{"formula": "amorphous Ga-Zn oxide (Ga:Zn = 1:2)", "case": "H atom (neighbours Ga at 1.65 Å (which has 3 O), Zn at 1.95 Å (3 O), Zn at 2.25 Å (3 O); nearest O at 2.75 and 2.83 Å) at an O vacancy holding one H (charge 0; as H on metal; the missing O was bonded to 1 Ga and 3 Zn; nearest metals Ga at 1.8 Å, Zn at 2.1 Å, Zn at 2.2 Å, Zn at 3.0 Å and Ga at 3.3 Å)", "xc": "r²SCAN", "remark": "a learned potential made the glass; this form is never the stable one in HSE06", "s-projected atomic spin population (PAW sphere) [electrons]": 0.004}
{"formula": "amorphous oxide of In and Zn in the atomic ratio 1:2", "case": "Zn atom (neighbours O at 1.91, 1.94 and 1.94 Å; nearest metal In at 2.99 Å; 2.21 Å from the defect) at an O vacancy (charge +1; the missing O was bonded to 2 In and 2 Zn; nearest metals In at 1.7 Å, Zn at 2.2 Å, Zn at 2.5 Å, In at 2.6 Å and Zn at 2.9 Å)", "xc": "r²SCAN", "remark": "a learned potential made the glass; it may ionize in a larger cell; this form is never the stable one in HSE06", "s-projected atomic spin population (PAW sphere) [electrons]": 0.012, "p-projected spin density integrated over the atomic PAW sphere [electrons]": 0.026, "d spin density integrated over the atom's PAW sphere [electrons]": 0.016}